First-principles data

formula, system, theory, remark, initial-state Zn 1s core-level shift (CLS) from the mean Zn binding energy in the defect-free film [eV], initial-state Zn 1s core-level binding energy shift relative to the same atom in the defect-free structure [eV]
a-GaZnO (Ga:Zn = 1:5), "Zn atom (bonded to 3 O; to 4 O without the defect; 1.61 Å from the defect) at an O vacancy (charge 0; the missing O was bonded to 4 Zn; nearest metals Zn at 1.6 Å, Zn at 1.7 Å, Zn at 1.7 Å, Zn at 2.0 Å and Zn at 3.1 Å)", r2SCAN meta-GGA, not checked against measurements; a learned potential made the glass; with the core hole its sign may differ, 1.10, 1.06
a-InZnO (In:Zn = 1:5), "Zn atom (bonded to 4 O; 3.19 Å from the defect) at an O vacancy (charge +2; the missing O was bonded to 3 In and 1 Zn; nearest metals In at 2.3 Å, In at 2.4 Å, In at 2.7 Å, Zn at 2.8 Å and Zn at 3.2 Å)", r2SCAN meta-GGA, "not checked against measurements; a learned potential made the glass; without the cell's charged background, about 0.2 eV higher per unit of positive charge; with the core hole its sign may differ", 0.16, -0.02
a-InZnO (In:Zn = 1:2), "Zn atom (bonded to 4 O; 3.60 Å from the defect) at an O vacancy with one H 2.9 Å away (charge -1; as H on metal; the missing O was bonded to 1 In and 3 Zn; the metals nearest to the vacant site are Zn at 1.5 Å, Zn at 1.6 Å, Zn at 1.9 Å, In at 2.7 Å and In at 2.9 Å)", r2SCAN meta-GGA, "not checked against measurements; a learned potential made the glass; metals trap two of the electrons, and in HSE06 such forms are almost never as stable as charge +1; without the cell's charged background, about 0.2 eV higher per unit of positive charge; with the core hole its sign may differ", 0.05, 0.01
amorphous In-Zn oxide (In:Zn = 1:1), "Zn atom (bonded to 4 O; 2.74 Å from the defect) at an O vacancy (charge +2; the missing O was bonded to 2 In and 2 Zn; nearest metals In at 2.4 Å, In at 2.7 Å, Zn at 2.7 Å, Zn at 2.7 Å and Zn at 2.7 Å)", r2SCAN meta-GGA, "not checked against measurements; a learned potential made the glass; without the cell's charged background, about 0.2 eV higher per unit of positive charge; with the core hole its sign may differ", 0.14, 0.03
a-InZnO (In:Zn = 1:3), "Zn atom (bonded to 4 O; to 5 O without the defect; 3.90 Å from the defect) at an O vacancy (charge +2; the missing O was bonded to 2 In and 1 Zn; nearest metals In at 2.4 Å, In at 2.4 Å, Zn at 2.7 Å, Zn at 3.0 Å and Zn at 3.4 Å)", r2SCAN meta-GGA, "not checked against measurements; a learned potential made the glass; without the cell's charged background, about 0.2 eV higher per unit of positive charge; with the core hole its sign may differ", 0.21, 0.24
low-density a-InGaZnO4 model with ρ = 5.24 g·cm⁻³, "Zn atom (bonded to 4 O; 3.10 Å from the defect) at interstitial H (charge -1; as a hydroxyl; nearest metals Zn at 2.5 Å, Zn at 2.6 Å, In at 2.8 Å, Ga at 2.9 Å and Zn at 3.1 Å)", r2SCAN meta-GGA, "not checked against measurements; a learned potential made the glass; the structure isn't a minimum in HSE06; metals trap two of the electrons, and in HSE06 such forms are almost never as stable as charge +1; without the cell's charged background, about 0.2 eV higher per unit of positive charge; with the core hole its sign may differ", -0.31, -0.36
amorphous oxide with a metal composition of In:Ga:Zn = 1:3:6, "Zn atom (bonded to 4 O; 3.62 Å from the defect) at interstitial H (charge -1; as a hydroxyl; nearest metals Zn at 2.6 Å, Zn at 2.7 Å, Zn at 2.9 Å, Ga at 3.0 Å and In at 3.2 Å)", r2SCAN meta-GGA, "not checked against measurements; a learned potential made the glass; it may ionize in a larger cell; metals trap two of the electrons, and in HSE06 such forms are almost never as stable as charge +1; without the cell's charged background, about 0.2 eV higher per unit of positive charge; with the core hole its sign may differ", -0.35, -0.06
amorphous Ga-Zn oxide (Ga:Zn = 1:2), "Zn atom (bonded to 4 O; 3.55 Å from the defect) at an O vacancy holding one H (charge +1; as H on metal; the missing O was bonded to 1 Ga and 2 Zn; nearest metals Ga at 1.7 Å, Zn at 2.0 Å, Zn at 2.1 Å, Ga at 3.0 Å and Zn at 3.4 Å)", r2SCAN meta-GGA, "not checked against measurements; a learned potential made the glass; without the cell's charged background, about 0.2 eV higher per unit of positive charge; with the core hole its sign may differ", -0.32, 0.09
amorphous oxide with a metal composition of In:Ga:Zn = 5:1:6, "Zn atom (bonded to 4 O; 3.98 Å from the defect) at an O vacancy holding one H (charge +1; as H on metal; the missing O was bonded to 3 In and 1 Zn; nearest metals Zn at 2.0 Å, In at 2.3 Å, In at 2.4 Å, In at 2.8 Å and In at 2.8 Å)", r2SCAN meta-GGA, "not checked against measurements; a learned potential made the glass; without the cell's charged background, about 0.2 eV higher per unit of positive charge; with the core hole its sign may differ", -0.30, 0.00